Computed values

α-cristobalite SiO2(101) with 4.9 single silanols per nm², band of the torsion of OH bonded to Si (one mode per cell) at the reacting site after the step B-O-H* + HfCl4 → B-O-HfCl3* + HCl (earlier: BCl3 binds at O-H and loses Cl as HCl, then H2O replaces the grafted group's Cl with OH, releasing HCl (twice)), 1.6 nm² cell | rev-vdW-DF2 (remark: not checked against measurements; the product may have lower forms) | infrared intensity I_⊥ (per cell, field perpendicular to the surface plane): 25 km/mol